Calculations on neutral interstitial N in orthorhombic Ta$_3$MoS$_6$Se$_2$ in Imm2, no. 44 (24 atoms/cell) with r²SCAN+D3(BJ) yield a largest displacement of a host atom of 0.793 angstrom.

With r2SCAN, we obtain for a neutral vacancy on the Se sublattice in orthorhombic Fr$_2$ZnSe$_2$ in Ibam, no. 72 (30 atoms/cell) an avg. 1NN radial relaxation around the defect (+ outward, − inward) of -0.315 angstrom and a largest displacement of a host atom of 0.421 angstrom.

With PBEsol, we obtain for an Ag-on-Mg substitution in rhombohedral Mg$_2$In$_3$MnS$_8$ in R-3m, no. 166 (substitution level 1/4) a density of states within about 0.4 eV of the Fermi energy of 0.167 states/eV per atom, a DOS spin polarization near E$_F$ of 25.20 %, a net magnetic moment of the simulation cell (spin only) of 7 μ_B and a largest on-site spin moment of 3.442 μ_B.

With r²SCAN+D4, we obtain for neutral interstitial H in monoclinic AgCu$_4$Zn$_8$ in C2/m, no. 12 (pure-element reservoirs, 26-atom supercell) an energy of formation of 0.76 eV.

Calculations on tetragonal ZrCoGe(100) in P4/nmm, no. 129 (film thickness 9.5 Å) with MS0 (remark: doubtful: it includes the strain energy of another functional's geometry) yield a surface energy γ of 2.25 J m-2.

Calculations on Si substituting for Al (next to 1 Ir, 1 Ni and 6 Rh) in IrRh2Ni2Al5 in R3m (5% Si) with r2SCAN yield a lattice parameter a of 4.155 angstrom, a c-axis length of 25.52 angstrom, an average distance from the impurity site to the 8 nearest atoms of 2.494 angstrom and a ΔV$_{atom}$/V$_{atom}$ of -0.328 %.

With HISS, we obtain for orthorhombic Mg$_2$ZnS$_2$Se(100) in Cmc2$_1$, no. 36 (film thickness 11.9 Å) a CBM depth below vacuum of 2.67 eV.

Calculations on tetragonal LaLuB$_4$C$_4$ in P4/m, no. 83 with PBEsol+D3(BJ) (remark: doubtful: it includes the strain energy of another functional's geometry) yield an enthalpy of formation of -0.43 eV per atom.

Calculations on a two-dimensional (2D) nanosheet of rhombohedral CaMgSbI in R-3m, no. 166 (layer number N = 1) with HSE12+SOC yield an ionization potential of 5.49 eV.

With HISS+SOC, we obtain for trigonal Pb$_6$STe$_5$(10-10) in P-3m1, no. 164 (film thickness 7.8 Å) an ionization potential of 5.13 eV.

With HSE03, we obtain for a Si-on-As substitution (4-fold site) in orthorhombic Ca$_2$AgCu$_4$As$_3$ in C222, no. 21 (substitution level 1/9) a density of states within about 0.4 eV of the Fermi energy of 0.238 states/eV per atom.

Calculations on the (010) surface of Ba2SiO2S2 in P21/m (9.1 Å film) with PBEsol yield a surface energy γ of 0.50 J m-2.

With r²SCAN+D3(BJ)-ATM, we obtain for a neutral vacancy on the Ca sublattice in tetragonal Ca$_4$Sb$_2$S in I-42d, no. 122 (28 atoms/cell) (remark: doubtful) a net magnetic moment of the simulation cell (spin only) of 0.446 μ_B and a largest on-site spin moment of 0.189 μ_B.

Calculations on Mo substituting for V in VW2GeSi5 in I4mm (1 in 4) with optPBE-vdW yield a density of states within about 0.4 eV of the Fermi energy of 0.248 states/eV per atom.

Calculations on tetragonal TaV$_5$Si$_2$ in P-4m2, no. 115 with PBEsol yield an enthalpy of formation of -0.45 eV per atom.

Calculations on a neutral Si-on-C antisite (next to 1 Mo and 5 Ti) in monoclinic Ti$_6$Mo$_2$SiC$_3$ in C2, no. 5 (pure-element reservoirs, 24-atom supercell) with r2SCAN yield an energy of formation of 2.16 eV.